Computed values

Within r2SCAN+SOC, Gd2O2Se [P-3m1, trigonal] is found to have an orbital moments (spins along a, Gd) of 0.016 μB and an orbital moments (spins along [0.50 1 0.95], Gd) of 0.016 μB.
Within r2SCAN+SOC, MnGa2S4 [I-4] is found to have an orbital moments (spins along [−0.06 0.64 1], Mn) of 0.005 μB and an orbital moments (spins along [1 0 0.02], Mn) of 0.004 μB.
Within r2SCAN+SOC, GaAuMn2 [P4/mmm, tetragonal] is found to have an orbital moments (spins along c, Mn) of 0.003 μB, an orbital moments (spins along c, Ga) of -0.003 μB, an orbital moments (spins along a, Mn) of 0.008 μB and an orbital moments (spins along a, Ga) of -0.002 μB.
Mg7Ti [Fm-3m] was studied in r2SCAN+SOC, where its orbital moments (spins along c, Ti) equals -0.023 μB and its orbital moments (spins along a, Ti) equals -0.023 μB.
MnMo3B4 [Pmm2, orthorhombic] was studied in r2SCAN+SOC, where its orbital moments (spins along a, Mn) equals 0.025 μB and its orbital moments (spins along c, Mn) equals 0.021 μB.
ZnPd12Fe6 [R-3, rhombohedral] was studied in r2SCAN+SOC, where its orbital moments (spins along c, Fe) equals 0.052 μB and its orbital moments (spins along a, Fe) equals 0.062 μB.
Within r2SCAN+SOC, Sr2YNi9 [R-3m] is found to have an orbital moments (spins along a, Y) of -0.004 μB.
CuCoTi [Cmcm, orthorhombic] was studied in r2SCAN+SOC, where its orbital moments (spins along a, Co) equals 0.034 μB and its orbital moments (spins along c, Co) equals 0.035 μB.
Within r2SCAN+SOC, Pd5FeSe [P4/mmm, tetragonal] is found to have an orbital moments (spins along c, Fe) of 0.069 μB and an orbital moments (spins along a, Fe) of 0.064 μB.
Within r2SCAN+SOC, Pt2PdRh [P4/mmm, tetragonal] is found to have an orbital moments (spins along c, Rh) of 0.056 μB, an orbital moments (spins along c, Pd) of 0.029 μB, an orbital moments (spins along c, Pt) of 0.085 μB, an orbital moments (spins along [110], Rh) of 0.040 μB, an orbital moments (spins along [110], Pd) of 0.003 μB and an orbital moments (spins along [110], Pt) of 0.101 μB.
Within r2SCAN+SOC, Pd5Fe2V [Pbam, orthorhombic] is found to have an orbital moments (spins along b, Fe) of 0.062 μB, an orbital moments (spins along c, V) of 0.008 μB and an orbital moments (spins along c, Fe) of 0.057 μB.
Within r2SCAN+SOC, FeRh5Zn2 [I4/mmm] is found to have an orbital moments (spins along c, Fe) of 0.054 μB and an orbital moments (spins along a, Fe) of 0.056 μB.